{"compound": "monoclinic hafnium oxide", "system": "Ca_Hf–F_i complex, net spin 1 μB at charge -2 and 0 μB at charge -3, in a metastable form at charge -2", "method": "DD-r2SCAN", "remark": "one charge is never the lowest (negative U); such values missed their lab check", "relaxation energy (charge -2, from the geometry of charge -3) [eV]": 1.53, "Huang Rhys factor (charge -2, from the geometry of charge -3)": 44, "effective phonon energy (charge -2, along the -2/-3 configuration coordinate) [meV]": 30, "relaxation energy (charge -3, from the geometry of charge -2) [eV]": 1.78, "Huang Rhys factor (charge -3, from the geometry of charge -2)": 50, "effective phonon energy (charge -3, along the -2/-3 configuration coordinate) [meV]": 32}